Calculations on SiH3SiHSiH3 adsorbed on Si-terminated ZrSi2(021) (axes c < a < b) with RPBE//rev-vdW-DF2 (remark: the same calculation in rev-vdW-DF2 missed its lab check) yield an E_f (vs. SiH4(g), H2(g)) of -0.38 eV.
With r²SCAN-D4//PBE0-D3(BJ), we obtain for the gas-phase reaction TaCl4(NHEt) → TaHCl4 + HN=CHMe (remark: not checked against measurements; the saddle lies below the separated products) a H_TS − H_reactants at 298 K, single step of 152.6 kJ/mol.
Calculations on amorphous Al2O3 with 7.2 OH per nm² with r²SCAN+rVV10 (remark: one small patch, and a learned potential made the glass; the surface is metastable, as it has a lower form; a thin slab's edges, which may be those of its other face) yield an E_V relative to E_vac of -6.72 eV and a vacuum-aligned conduction band minimum of -2.14 eV.
With rev-vdW-DF2, we obtain for the reaction RuCl* → Ru* + Cl* on Ru/Si-terminated CsCl-type RuSi(110) (remark: this method missed its lab check) a reaction barrier measured from the adsorbed reactant of 0.86 eV.
Calculations on the reaction 1/2 H2(g) → H(surface) on initially unpassivated nickel (111) surface with hydrogen adsorbed to an areal density of 28.9 atoms/nm² (in-plane supercell area: 0.62 nm2) with rev-vdW-DF2//r²SCAN+rVV10 (remark: r2SCAN+rVV10 missed its lab check; its electronic state is in doubt) yield an average reaction energy from zero to this coverage of -0.31 eV and a coverage-averaged reaction energy, 19.2 nm⁻² → this coverage of 0.08 eV.
Calculations on a vacancy of Zr in HfZrO4 [Pc] (net spin 0 μB at charge -2 and 1 μB at charge -3, in a metastable form at charge -3) with r2SCAN (remark: one charge is never the lowest (negative U); one vibration describes it poorly; the host also self-traps holes; from an extrapolated curve; such barriers missed their lab check, and real ones can be far lower) yield a classical barrier for hole capture at charge state -3 (configuration-coordinate diagram) of 0.23 eV.
With RPBE on rescaled r²SCAN geometries, we obtain for a free-standing 0.55 nm diameter [110] nanowire of Al3Sc [Pm-3m] (8 atoms per repeat, as Al6Sc2, 300 K, current along the wire) (remark: not checked against measurements) a G_ball of 4.07 G₀, a Sharvin conductance per unit cross section G_Sh/A of 1.30 ×10¹⁵ S/m², a bulk-normalized ballistic conductance per area of 2.32 and a relative conductivity σ/σ_bulk (constant-τ approximation, same τ for both) of 1.75.
With r2SCAN, we obtain for an interstitially incorporated O2 molecule in underdense amorphous InGaZnO4 (density 5.24 g cm⁻³) (adjacent to a void, where the charge 0 state is a triplet O2 molecule with no metal bound to either O) (remark: a learned potential made the glass; not checked against measurements, and a related check on crystals missed; one site in one model; includes a lasting rearrangement of the glass) a charge-state transition level (0/-1) under the CBM of 0.23 eV.